| crystal | system | method | remark | ΔEB(O 1s, initial state) with respect to the pristine-film O average [eV] | O 1s BE shift (initial state only, same atom, defective minus pristine) [eV] |
|---|---|---|---|---|---|
| a-GaZnO (Ga:Zn = 5:1) | O atom (bonded to 2 Ga and 1 Zn; to 2 Ga and 2 Zn without the defect; 1.98 Å from the defect) at an O vacancy holding one H (charge +1; as H on metal; the missing O was bonded to 3 Ga; nearest metals Ga at 1.9 Å, Ga at 2.0 Å, Ga at 2.1 Å, Ga at 3.0 Å and Ga at 3.5 Å) | r²SCAN | not checked against measurements; a learned potential made the glass; without the cell's charged background, about 0.2 eV higher per unit of positive charge; with the core hole its sign may differ | 0.59 | 0.39 |